{"formula": "Hg2Cd2MgSe5", "sg": "I-4m2", "case": "-0.8% biaxial strain in the (001) plane", "xc": "revM11", "remark": "doubtful: the k-mesh, or the interpolation on it, may be too coarse", "calculated direct gap Eg,dir [eV]": 6.298}
{"formula": "Ru4UB", "sg": "P6/mmm", "xc": "MACE-MPA-0 (machine-learned potential)", "lowest optical-branch frequency at the BZ center (negative for an imaginary mode) [cm^-1]": -101.7}
{"formula": "Ga2Np", "sg": "Fd-3m", "xc": "PBEsol", "formation energy [eV atom⁻¹]": -0.06}
{"formula": "RhNiF6", "sg": "P-31c", "xc": "PBEsol", "magnetization M [μ_B/atom]": 0.37}
{"formula": "MoNbTe4", "sg": "P-3m1", "case": "-1% biaxial strain in the (0001) plane", "xc": "GAM", "density of electronic states g(E) within roughly 0.4 eV on either side of the Fermi level [states/eV per atom]": 0.512}
{"formula": "Pb4CdS3Se2", "sg": "I4/mmm", "xc": "MS-PBEl", "remark": "doubtful: it includes the strain energy of another functional's geometry", "formation energy [eV atom⁻¹]": -0.44}
{"formula": "CuRb2Po2", "sg": "Ibam", "case": "+1% biaxial strain in the (001) plane", "xc": "HSE06", "density of electronic states g(E) within roughly 0.2 eV on either side of the Fermi level [states/eV per atom]": 0.613}
{"formula": "AlGa2InP4", "sg": "I-4", "xc": "SCAN", "volume per atom [Å^3/atom]": 21.6}
{"formula": "La5As4Sb", "sg": "I4/mmm", "xc": "r2SCAN", "lattice parameter along the a axis [Å]": 4.440, "lattice constant c [Å]": 31.33, "ρ [g/cm³]": 6.002, "average nearest-neighbour interatomic distance [Å]": 3.086, "distance from lanthanum to the closest atom in its first coordination shell [Å]": 3.053, "d_max from La to its first coordination shell [Å]": 3.250}
{"formula": "NdSF", "sg": "P4/nmm", "xc": "M08-HX", "calculated band gap [eV]": 4.08, "lab value": "optical gap 2.6 eV (tetragonal, PbFCl type, diffuse reflectance)"}
{"formula": "Be3Cd2S5", "sg": "I-4m2", "xc": "PBEsol", "calculated band gap [eV]": 2.36}
{"formula": "MgSiO3 post-perovskite", "sg": "Cmcm", "case": "+1.2% uniaxial strain along [100]", "xc": "r2SCAN+D3(BJ)", "effective mass of electrons [m0]": 0.39}